DFT results

reaction Ru(EtCp)2* → Ru(cyclo[C(CHCH3)CHCHCHCH])(EtCp)* + H* on Ru(0001) precovered with 10.1 H per nm², cell cross-section 1.59 nm^2; harmonic transition-state theory on RPBE//rev-vdW-DF2 (remark: the search may have missed a lower arrangement of the layer; any barrier to entering the layer is left out; may be too fast, as any rise to the separated fragments isn't counted); log10 of the unblocked reaction probability per gas-surface encounter at 300 °C (no blocking by the layer) -18.3
H₂O(ads) → OH(ads) + H(ads) on Mo(110) at a Br precoverage of 6.2 nm⁻², cell cross-section 1.12 nm^2; harmonic transition-state theory on optB88-vdW//rev-vdW-DF2 (remark: the same calculation in rev-vdW-DF2 missed its lab check on clean surfaces' barriers; any barrier to entering the layer is left out); log10 of the unblocked reaction probability per gas-surface encounter at 300 °C (no blocking by the layer) -1.4